According to the Bethe-Salpeter equation (on r²SCAN's bands), YGe2Br6F (P-6m2) has a binding energy of the lowest singlet exciton by the Bethe-Salpeter equation of 0.255 eV and a height of the lowest singlet exciton above the lowest triplet of 1.0 meV.

At the HSE06 level, Ac2ZnO4 (I4/mmm) shows a calculated band gap of 2.39 eV.

At the r2SCAN level, Na5Pb2H (Immm) shows a magnetic moment of 0.00 μB per atom.

According to a learned potential, quasi-harmonic to first order, on a structure that the potential relaxed and DFT didn't, MgTcSi (P4/nmm) has a mean linear thermal expansion at 300 K by a learned potential of 8.3 10⁻⁶/K, a mean linear thermal expansion from 300 to 1000 K by a learned potential of 9.1 10⁻⁶/K, a mean Grüneisen parameter at 300 K by a learned potential of 1.30, a thermal pressure coefficient at 300 K by a learned potential of 2.87 MPa/K, a thermal expansion along a at 300 K by a learned potential of 6.0 10⁻⁶/K and a thermal expansion along b at 300 K by a learned potential of 6.0 10⁻⁶/K.